DFT results

(100)-oriented ClNaO2 surface (C2/c, No. 15), 14.5 Å slab / DFT-HSE06 / calculated VBM–CBM gap 4.54 eV